| compound | symmetry | method | remark | elastic tensor component C$_{11}$ [GPa] | elastic tensor component C$_{12}$ [GPa] | elastic tensor component C$_{13}$ [GPa] | elastic tensor component C$_{33}$ [GPa] | elastic tensor component C$_{44}$ [GPa] | elastic tensor component C$_{14}$ [GPa] |
|---|---|---|---|---|---|---|---|---|---|
| SrAg$_2$Te$_2$ | P$\bar{3}$m1, trigonal | r2SCAN+rVV10 | elastically unstable | 69.0 | 37.8 | 33.4 | 68.5 | -8.6 | -4.6 |